Computed values

Cu2 Ga1 Ni3 [Cmmm, No. 65], (100) surface plane, t_film = 3.7 Å by DFT-LDA (remark: doubtful: it includes the strain energy of another functional's geometry) → surface energy 2.6 J/m²
Ca4Au3Bi [R-3m] by r2SCAN+D3(BJ) → density of states within about 0.4 eV of the Fermi level 0.456 states/eV per atom
MgRuRhSi [F-43m], (110) surface, 6.3 Å film by GGA-PBEsol → work function 4.4 eV
C14 HfFe2 [P63/mmc] by GGA-PBEsol → density of states within about 0.4 eV of the Fermi level 0.973 states/eV per atom, spin polarisation near the Fermi level -8.78 %, largest spin moment on one atom 1.660 μB